First-principles data

r²SCAN+rVV10 predicts that CsSrNbSe4 (P21/m) has a calculated E_gap of 1.95 eV.
DFT-HSE06 predicts that monoclinic InCrBr₆ (#5) has a largest sphere-integrated Cr moment magnitude of 2.92 μB.
DFT-r2SCAN gives triclinic MgAl₂Si₆O₁₆ (#1) an effective mass of holes in a direction inclined at 8° to [10−1] of 14 mₑ and a hole effective mass at 28° from the normal to the bc plane of 19 mₑ.
DFT-r2SCAN predicts that ScMg5Pd2 (Immm) has a spectral reflectance R(λ) at 450 nm of 64 %, a spectral reflectance R(λ) at 550 nm of 62 %, a spectral reflectance R(λ) at 633 nm of 70 % and a spectral reflectance R(λ) at 650 nm of 72 %.
DFT-r2SCAN gives ScTiPt2Cu2Al2 (P-4m2) an ε_1 at 633 nm of -0.09 and an ε″(633 nm) of 17.
DFT-r2SCAN gives trigonal HfW₃Fe₈ (#156) a ρλ figure of merit along the worst transport axis of 23.9 ×10⁻¹⁶ Ω m² and a spin polarisation of the current of -31 %.
DFT-r2SCAN predicts that MgNi4Zn8 (I4/mmm) has a spectral reflectance R(λ) at 450 nm of 50 %, a spectral reflectance R(λ) at 550 nm of 52 %, a spectral reflectance R(λ) at 633 nm of 54 % and a spectral reflectance R(λ) at 650 nm of 55 %.
DFT-r2SCAN gives orthorhombic Sc₃PdS (#63) an elastic constant C11 of 153 GPa, an elastic constant C12 of 73.8 GPa, an elastic constant C13 of 48.6 GPa, an elastic constant C22 of 131 GPa, an elastic constant C23 of 68.7 GPa and an elastic constant C33 of 154 GPa.
DFT-r2SCAN gives monoclinic LiAg₂Bi₃S₆ (#12) an electron effective mass along [010] of 0.19 mₑ, an effective mass m_n* for electrons 24° away from [101] of 0.20 mₑ and an effective mass m_n* for electrons 18° away from [10−1] of 1.6 mₑ.
DFT-r2SCAN predicts that tetragonal Y₂RhIn₈ (#123) has an interband ε_2 at 0.5 eV of 46, an interband ε_2 at 0.75 eV of 40, an interband ε_2 at 1 eV of 43, an interband ε_2 at 1.25 eV of 39, an interband ε_2 at 1.5 eV of 34 and an interband ε_2 at 2 eV of 28.
r²SCAN+rVV10 gives rhombohedral La₈CSe₄S₃ (#166) an average QTAIM charge of La of 1.57 e, an average QTAIM charge of C of -2.16 e, an average QTAIM charge of Se of -1.44 e and an average QTAIM charge of S of -1.57 e.
r²SCAN+rVV10 predicts that orthorhombic AgSe (#63) has a calculated E_gap of 0.00 eV.